DFT results

DFT-HSE06 predicts that Hg2Zn8S2Te7Se (C2) has a median optical excitation energy of 5.260 eV.

DFT-HSE06 gives Rh$_{3}$IrP$_{8}$ (P1) a median optical excitation energy of 4.626 eV and an excess enthalpy over a mechanical mixture of P21/c RhP$_{2}$ and P21/c IrP$_{2}$ of -0.441 meV/atom.

GW (G₀W₀@HSE06) predicts that KHS (Pmc21) has a median optical excitation energy of 11.42 eV.

SCAN predicts that LiRhSe2 (P-3m1) has a median optical excitation energy of 2.622 eV.

r2SCANh gives PdSiSe$_{3}$ (C2/m) a median optical excitation energy of 5.076 eV.

OFR2 predicts that Sc$_{4}$Si$_{3}$GeO$_{14}$ (R$\bar{3}$m) has a median optical excitation energy of 8.725 eV.

DFT-r2SCAN gives MgBeZn2O4 (I-42m) a median optical excitation energy of 10.13 eV.

DFT-PBEsol gives SnGe$_{5}$Se$_{3}$Te$_{2}$S (Cm) a median optical excitation energy of 1.683 eV and an excess enthalpy over a mechanical mixture of Cm SnGe$_{5}$Se$_{3}$Te$_{3}$ and Cm SnGe$_{5}$Se$_{3}$S$_{3}$ of 8.208 meV/atom.

DFT-PBEsol gives TiCdTlCsO$_{4}$ (I$\bar{4}$) a median optical excitation energy of 6.402 eV.

DFT-PBEsol predicts that Cu$_{2}$LaTlCl$_{6}$ (R$\bar{3}$) has a median optical excitation energy of 7.001 eV.

DFT-PBEsol gives Zn$_{4}$HgSTe$_{4}$ (F222) a median optical excitation energy of 3.933 eV.

SCAN0 predicts that MgTeO4 (F-43m) has a median optical excitation energy of 12.19 eV.

TASK predicts that HgPH$_{3}$ (P2$_{1}$/m) has a median optical excitation energy of 6.204 eV.

optPBE-vdW predicts that Pd$_{3}$Ti$_{3}$GeSi$_{2}$ (Imm2) has a median optical excitation energy of 2.348 eV.

DFT-r2SCAN gives a neutral missing O atom in SOD-ZnO (24-atom simulation cell) a median optical excitation energy of 5.949 eV.

DFT-PBEsol gives CdCu$_{2}$GeS$_{2}$Te$_{2}$ (P1) a median optical excitation energy of 2.754 eV.